First-principles data

At the LDA level, 1T-titanium(IV) selenide shows a density of states within about 0.4 eV of the Fermi level of 0.335 states/eV per atom.
At the r²SCAN level, the (010) surface of GeSi2C2Sn [Cm] (5.2 Å film) shows a work function of 5.1 eV.
At the PBEsol level, Pt substituting for Ir (site 1 of 5) in Ru2Ir5Co5 [P3m1] (6.67% Pt) shows a lattice constant a of 2.657 Å, a lattice constant c of 24.81 Å, a mean distance from the doped site to its 12 nearest neighbours of 2.628 Å and a change in volume per atom of 0.376 %.
According to optB88-vdW, neutral antisite platinum on the selenium sublattice (Pt(Se)) in 1T-platinum(IV) selenide [P-3m1, No. 164] (+2.4% biaxial (0001) strain, 27-atom supercell, Se-rich conditions) (remark: doubtful: it includes the strain energy of another functional's geometry) has a formation energy of 2.0 eV.
At the PBE level, CsNa2BO3 (100) [Pmmn, No. 59] (8.8-Å-thick slab) shows a mean distance to the nearest neighbour of 1.905 Å, a distance between the film's outermost nuclei of 7.845 Å and a shortest distance between two atoms of 1.377 Å.
According to r2SCAN+rVV10, TaNbV2Se10 [Cm, No. 8] has an electron effective mass of 1.55 m_e.
According to PBE+D3(BJ), CdHgZr2P3Cl3 [Cm, No. 8] has a formation energy of -0.7 eV/atom.
According to PBE, ordered Mg0.2Zn0.8O [R3m, No. 160] (remark: doubtful) has a static dielectric constant of 10.
According to revPBE+D3(BJ), CuAu-I-type GaAs0.5Sb0.5 has a highest zone-centre vibration of the computed cell of 263.2 cm⁻¹.
According to PBEsol, neutral antisite aluminum on the gallium sublattice (Al(Ga)) in ordered Ga0.5Al0.5N [P3m1, No. 156] (+0.5% biaxial (0001) strain, 36-atom supercell, elemental reference states) has a formation energy of -1.8 eV.
At the PBE level, InAl2AsSb2 (010) [Cm, No. 8] (8.7-Å-thick slab) shows a surface energy of 0.5 J/m2.
At the SCAN level, a sheet of WMoS3Se (remark: doubtful) shows an electron affinity of 4.3 eV.